First-principles data

compound, space group, case, method, result, observed
Mn2IrPd, P4/mmm, -, PBE, calculated density 12.12 g cm⁻³; decomposition energy (negative if stable) 38 meV atom⁻¹; cohesion energy 4.98 eV per atom; N(EF) 0.79 per eV per atom, -
Y2Ni8B2H3, P6mm, -, PBE, calculated density 6.94 g cm⁻³; decomposition energy (negative if stable) 6 meV atom⁻¹; cohesion energy 4.81 eV per atom; N(EF) 0.22 per eV per atom, -
CoOsIr, P-3m1, -, PBEsol, calculated density 18.80 g cm⁻³; N(EF) 0.93 per eV per atom, -
BaCa(CO3)2, R3m, -, r2SCAN+rVV10, calculated density 3.79 g cm⁻³; decomposition energy (negative if stable) 60 meV atom⁻¹; cohesion energy 6.13 eV per atom, "BaCa(CO3)2 (barytocalcite, P21/m): density 3.66 g/cm³ (measured specific gravity, natural mineral)"
LaSbTe, P4/nmm, -, PBE, calculated density 6.82 g cm⁻³; decomposition energy (negative if stable) -85 meV atom⁻¹; cohesion energy 4.39 eV per atom; N(EF) 0.25 per eV per atom, -
CsLuBr4, I41/a, -, PBE, calculated density 3.80 g cm⁻³; decomposition energy (negative if stable) 79 meV atom⁻¹; cohesion energy 3.53 eV per atom, -
Tb2Se2S, Immm, -, r2SCAN+rVV10, calculated density 6.07 g cm⁻³; decomposition energy (negative if stable) 46 meV atom⁻¹, -
La2MoO4F, I4/m, spin polarization neglected, PBE, calculated density 6.19 g cm⁻³; cohesion energy 6.63 eV per atom, -